Crystal; Space group; Case; Functional; Remark; Result
Zn2Ni2NbTi; P-3m1, trigonal; -; SevenNet-l3i5 (machine-learned potential); -; frequency of the lowest Γ-point optical mode (negative values denote imaginary frequencies) 79.80 cm⁻¹
C16H4Cl4N4; P-1, triclinic; pressure: 1 GPa; DD-PBE0; -; theoretical E_gap 2.83 eV
NaAg2ScCl6; R3; -; GGA-PBEsol; -; low-frequency dielectric constant 9.9
AgFe8; I4/mmm, tetragonal; FM; GGA-PBEsol; -; "mean density of states in a window of roughly ±0.2 eV centred on EF 1.035 states/eV per atom; spin polarization near the Fermi level -13.42 %; largest local spin magnetic moment μ_spin 2.423 μ_B"
URuAl5; P4/mmm; -; optB86b-vdW; not the ground state; magnetic moment per atom 0.24 μB/atom
Pt4Se; P-421c; -; r²SCAN; doubtful: the average over energy may be far from the value at the Fermi level itself, and can even change the other way; mean density of states in a window of roughly ±0.2 eV centred on EF 0.502 states/eV per atom
ordered Mg0.5Zn1.5La; P4/mmm, tetragonal; applied [110]–[001] shear of +4.5%; r²SCAN; -; "⟨dNN⟩ 2.993 Å; shortest Mg–X distance (X in the first shell) 2.827 Å; d_max from Mg to its first coordination shell 2.952 Å"
PbCoGdSi2; Aem2, orthorhombic; pressure: 2.5 GPa; PET-OMat-S (machine-learned potential); -; volume per atom 18.9 Å^3/atom
C6H8Br2N2Ni; P2/c; on the lattice of C6H8Cl2N2Ni; HSE; -; electron effective mass m* 1.75 m_e
Cu2W3Ta; Cmmm, orthorhombic; -; LDA; -; volume per atom 14.4 Å^3/atom
V2Ag3LiK2O8; P-4, tetragonal; -; GW (G0W0@r2SCAN); -; theoretical Eg^dir 3.452 eV
YZr4O10; I4/m; +1.5% shear strain between [110] and [001]; GGA-PBEsol; -; "mean density of states in a window of roughly ±0.4 eV centred on EF 0.511 states/eV per atom; strain energy 0.507 meV/atom; shear stress τ 0.968 GPa"
BaSbO3; C2/m, monoclinic; -; SCAN+rVV10; doubtful: it includes the strain energy of another functional's geometry; formation energy -2.32 eV atom⁻¹
BaTeF6; C2/m, monoclinic; -; HSE12; -; theoretical Eg^dir 6.026 eV
Ge3Sn4; P-3m1, trigonal; -; BEEF-vdW; -; theoretical E_gap 0.00 eV
Ca4Mg2As2BiSb; Cm, monoclinic; uniaxially strained by +0.5% along [001]; r²SCAN; -; "cell parameter a 16.59 Å; b-axis length 4.424 Å; lattice constant c 7.764 Å; ρ 4.020 g/cm^3; ⟨dNN⟩ 2.831 Å; shortest Bi–X distance (X in the first shell) 2.952 Å"
Pt3V2S4Se6; P3m1, trigonal; +1.5% equibiaxial strain in (0001); PBEsol+DMFT; -; "largest lasting magnetic moment of any d shell in the paramagnetic regime 1.539 μ_B; max. instantaneous d moment 2.159 μ_B; effective mass enhancement 2.456"
Ba3SiI2; Immm, orthorhombic; -; WC; -; mean density of states in a window of roughly ±0.2 eV centred on EF 0.252 states/eV per atom
Ni4Zr3; I4/mmm, tetragonal; -; HSE; -; theoretical E_gap 0.00 eV
V2N; I4_1/amd, tetragonal; -; MACE-MPA-0 (machine-learned potential); -; B0 195 GPa
Hg2Cd2S3Se; Pm, monoclinic; -2.25% (010) biaxial strain, out-of-plane dimension fixed; GGA-PBEsol; doubtful: the gap is so narrow that the bands may be crossed or inverted; theoretical Eg^dir 0.118 eV
NiPt6Ru; P4/mmm, tetragonal; -; HSE; doubtful; volume per atom 14.8 Å^3/atom
AgV2O6; P-1, triclinic; pressure: 6 GPa; HSE; doubtful: the run may have ended in a false, metastable or unconverged electronic or spin state; magnetic moment per atom 0.03 μB/atom
monoclinic Cu2GeS3; Cc; -; r²SCAN; -; hole effective mass (harmonic mean over directions) 0.303 m_e